First-principles data

Q: What does r2SCAN meta-GGA give for an O atom (bonded to 3 In and 1 Ga; 2.94 Å from the defect) at an O vacancy (charge +2; the missing O was bonded to 1 In, 1 Ga and 2 Zn; nearest metals Zn at 2.1 Å, Zn at 2.3 Å, In at 2.5 Å, Zn at 3.0 Å and Ga at 3.1 Å) in melt-quenched amorphous InGaZnO4 (quench rate 3 K/ps) (remark: such values missed their lab check; a learned potential made the glass; includes a lasting rearrangement of the glass)?
A: The quadrupole coupling C_Q of ¹⁷O is 3.33 MHz and the field-gradient asymmetry η is 0.71.